Computed values

We ran PBEsol on AgAuCo2 (space group P-6m2, no. 187) (under uniaxial strain of +0.75% in the [1-100] direction) and found that its a-axis length is 2.724 Å, its c-axis lattice parameter is 17.55 Å, its mass per unit volume is 12.52 g/cm³, its avg. NN distance rNN is 2.691 Å, its minimum distance from Co to its nearest neighbors is 2.686 Å and its longest Co bond length in the first coordination shell is 2.724 Å.